| Crystal | Space group | Case | Functional | Remark | Result |
|---|---|---|---|---|---|
| Li2AuSn2 | I41/amd | - | r2SCAN, for the best-conducting or the mean polarisation | above a zero of ε1 at 1.93 eV that is too damped to count | energy of the lowest plasmon for the best-conducting or the mean polarisation 12.26 eV |
| tetragonal lutetium yttrium carbide (LuY₂C₆) | I4/mmm | - | r2SCAN, for the best-conducting or the mean polarisation | - | energy of the lowest plasmon for the best-conducting or the mean polarisation 3.10 eV |
| tetragonal Pt₂AlSn₂ intermetallic | P4̄m2 | wavelength: 633, thickness: 10 | PBEsol, for the best-conducting or the mean polarisation | - | energy of the lowest plasmon for the best-conducting or the mean polarisation 7.26 eV |
| hexagonal yttrium zinc silicide (YZnSi) | P6̄m2 | wavelength: 510, thickness: 10 | r2SCAN+rVV10, for the best-conducting or the mean polarisation | - | energy of the lowest plasmon for the best-conducting or the mean polarisation 15.01 eV; photon energy at which transitions between bands give an ε2 of 1 for the best-conducting or the mean polarisation 0.85 eV |
| cubic Lu₂PdZn intermetallic | Fm3̄m | - | r2SCAN, for the best-conducting or the mean polarisation | - | energy of the lowest plasmon for the best-conducting or the mean polarisation 11.91 eV |
| trigonal Ta₃SiC₂S₄ | P3̄m1 | - | r2SCAN+rVV10, for the best-conducting or the mean polarisation | - | energy of the lowest plasmon for the best-conducting or the mean polarisation 22.52 eV |
| monoclinic scandium thorium telluride (ScTh₂Te₄) | C2/m | - | r2SCAN+rVV10, for the best-conducting or the mean polarisation | above a zero of ε1 at 0.69 eV that is too damped to count | energy of the lowest plasmon for the best-conducting or the mean polarisation 15.82 eV |
| hexagonal rhenium tin phosphide (ReSn₂P₂) | P6̄m2 | wavelength: 633, thickness: 10 | PBEsol, for the best-conducting or the mean polarisation | - | energy of the lowest plasmon for the best-conducting or the mean polarisation 18.19 eV |
| cubic Mg₂PdZn intermetallic | Fm3̄m | wavelength: 633, thickness: 10 | PBEsol, for the best-conducting or the mean polarisation | - | energy of the lowest plasmon for the best-conducting or the mean polarisation 12.56 eV |
| SrCuSi | P213 | - | r2SCAN, for the best-conducting or the mean polarisation | above a zero of ε1 at 0.11 eV that is too damped to count | energy of the lowest plasmon for the best-conducting or the mean polarisation 12.68 eV |
| triclinic molybdenum rhodium aluminum germanide (MoRh₂Al₂Ge₃) | P1̄ | wavelength: 633, thickness: 10 | r2SCAN, for the best-conducting or the mean polarisation | - | energy of the lowest plasmon for the best-conducting or the mean polarisation 20.14 eV |
| hexagonal actinium cadmium antimonide (AcCdSb) | P6₃/mmc | - | r2SCAN, for the best-conducting or the mean polarisation | - | energy of the lowest plasmon for the best-conducting or the mean polarisation 11.59 eV |
| LiSrBi2Br | P4/nmm | - | r2SCAN+rVV10, for the best-conducting or the mean polarisation | - | energy of the lowest plasmon for the best-conducting or the mean polarisation 4.21 eV |
| tetragonal lutetium iron silicide (LuFe₂Si₂) | I4/mmm | wavelength: 633, thickness: 10 | PBEsol, for the best-conducting or the mean polarisation | above a zero of ε1 at 1.68 eV that is too damped to count | energy of the lowest plasmon for the best-conducting or the mean polarisation 18.61 eV |
| BaPbI | P4/nmm | - | r2SCAN, for the best-conducting or the mean polarisation | - | energy of the lowest plasmon for the best-conducting or the mean polarisation 2.58 eV |
| orthorhombic lutetium rhenium silicide (LuReSi) | Pnma | - | r2SCAN, for the best-conducting or the mean polarisation | - | energy of the lowest plasmon for the best-conducting or the mean polarisation 19.33 eV |
| tetragonal vanadium sulfide (V₅S₄) | I4/m | - | r2SCAN, for the best-conducting or the mean polarisation | - | energy of the lowest plasmon for the best-conducting or the mean polarisation 23.16 eV |
| SrPt2Si2 | I4/mmm | wavelength: 800, thickness: 10 | PBE, for the best-conducting or the mean polarisation | - | energy of the lowest plasmon for the best-conducting or the mean polarisation 15.33 eV |
| Li2HgAl | P4/mmm | - | r2SCAN, for the best-conducting or the mean polarisation | - | energy of the lowest plasmon for the best-conducting or the mean polarisation 10.69 eV |
| LiZrPt2 | Fm-3m | - | r2SCAN, for the best-conducting or the mean polarisation | above a zero of ε1 at 2.43 eV that is too damped to count | energy of the lowest plasmon for the best-conducting or the mean polarisation 12.70 eV |
| Li15Cu8Sn6 | Fm-3m | - | r2SCAN, for the best-conducting or the mean polarisation | above a zero of ε1 at 2.83 eV that is too damped to count | energy of the lowest plasmon for the best-conducting or the mean polarisation 12.42 eV |
| rhombohedral Rb₃C₆H₂ | R3̄m | - | r2SCAN+rVV10, for the best-conducting or the mean polarisation | - | energy of the lowest plasmon for the best-conducting or the mean polarisation 2.20 eV |
| Sr4NiHg | F-43m | wavelength: 633, thickness: 10 | r2SCAN, for the best-conducting or the mean polarisation | above a zero of ε1 at 1.18 eV that is too damped to count | energy of the lowest plasmon for the best-conducting or the mean polarisation 6.71 eV |
| tetragonal AcSbTe | I4/mmm | - | r2SCAN, for the best-conducting or the mean polarisation | above a zero of ε1 at 2.11 eV that is too damped to count | energy of the lowest plasmon for the best-conducting or the mean polarisation 12.87 eV |